Calculated properties

| Crystal | Space group | Method | Result |
|---|---|---|---|
| CuZn2BS4 | I-42m | HSEsol | volume per atom 16.5 Å3/atom |
| FeGd2La | Pnma | PBE | ΔHf 0.01 eV per atom |